Calculated properties

When a neutral hydrogen interstitial in Zr-Ta compound ZrTa₂ (space group Fd-3m) (in the tantalum-rich limit, using a cell of 24 atoms) is calculated with N12 (remark: doubtful: it includes the strain energy of another functional's geometry), the defect formation energy is -0.9 eV.
When the (110) facet of B1 C3 Sc3 (space group P4/mmm) (d_slab = 4.7 Å) is calculated with SevenNet-l3i5 (machine-learned potential), the specific surface energy is 1.1 J m-2.